DFT results

| Crystal | Symmetry | Theory | Result |
|---|---|---|---|
| Rb2CdHf3O8 | R3m | r2SCAN meta-GGA | electron density of states mass 0.47 m_e; effective density of conduction states at 300 K 8.2e+18 per cm³; distance to the next conduction band 0.73 eV; hole mass 1.8 m_e; hole density of states mass 4.4 m_e; effective density of valence states at 300 K 2.3e+20 per cm³ |
| BGeLa2Pd6 | R-3m, no. 166 | r2SCAN meta-GGA | mean Bader basin volume (La) 21.3 Å³; mean Bader basin volume (Pd) 19.6 Å³; mean Bader basin volume (Ge) 17.7 Å³; mean Bader basin volume (B) 6.3 Å³ |
| Zr-Rh-Ir-Sn compound ZrRhIrSn | F-43m, no. 216 | r2SCAN meta-GGA | net magnetic moment 0.00 μB/atom |
| EuMgCdTl | F-43m | r2SCAN meta-GGA | absorption of a small sphere in water (400 to 700 nm) 20 μm²/μm³; absorption of a small sphere in water (700 to 1350 nm) 3.1 μm²/μm³ |
| HgAsP | P1 | r2SCAN meta-GGA | energy above hull 83 meV/atom; cohesive energy 2.16 eV/atom; density 7.06 g/cm³; formation energy with spin-orbit coupling 0.076 eV/atom |
| copper vanadium telluride (CuV2Te4) | Pm, no. 6 | r2SCAN meta-GGA | mean Bader charge (Cu) 0.20 e; mean Bader charge (V) 1.15 e; mean Bader charge (Te) -0.62 e |
| LiYbS2 | R-3m | HSE06 hybrid DFT | theoretical least direct gap 2.41 eV |
| Y4SnSe2 | Cmcm | r2SCAN+rVV10 | mean Bader charge (Y) 1.44 e; mean Bader charge (Sn) -2.26 e; mean Bader charge (Se) -1.74 e |